## HfTa2N (P4/nmm)
GGA-PBEsol results
shear modulus: 84 GPa
Young's modulus E: 224 GPa

## Sr2Cu3 (Cmcm)
r²SCAN results
shear modulus: 18 GPa
Young's modulus E: 46 GPa

## rhombohedral Ti-Co-Ga compound Ti$_{3}$Co$_{4}$Ga (#166)
GGA-PBEsol results
shear modulus: 89 GPa
Young's modulus E: 230 GPa

## SrMg6Ga2 (P4/mmm)
r²SCAN results
shear modulus: 27 GPa
Young's modulus E: 67 GPa